Simulation summary

| compound | space group | case | method | remark | energy of substitution [eV] |
|---|---|---|---|---|---|
| HgWO4 | C2/c | substitutional gallium impurity at the mercury site, 1/4 substitution | OFR2 | doubtful: it includes the strain energy of another functional's geometry | -1.42 |